crystal, theory, remark, result
hexagonal Co(10-10)/tetragonal BaTiO3(100) contact, r2SCAN+rVV10 with HSE06 band edges, this method failed a lab check: a barrier's change between two metals on one substrate, Schottky barrier height for electrons 0.277 eV; Schottky barrier height for holes 3.01 eV
"Fm-3m Ag(110) on C2/m CoGe(110), fit 3", r2SCAN+rVV10, -, interface separation energy 2.28 J m⁻²; shortest nearest-neighbour distance across the interface 2.52 Å; contact potential difference -0.629 eV
"F-43m BAs(110) on Amm2 BaTiO3(100), fit 4", r2SCAN+rVV10 with HSE06 band edges, -, VBO (BAs − BaTiO3) 2.78 eV; CBO (BAs − BaTiO3) 1.02 eV
"Ag3PO4(110) on a SiSe2(010) substrate, coincidence cell 2", r2SCAN+rVV10 with HSE06 band edges, -, VBO (Ag3PO4 − SiSe2) 0.604 eV; CBO (Ag3PO4 − SiSe2) -0.283 eV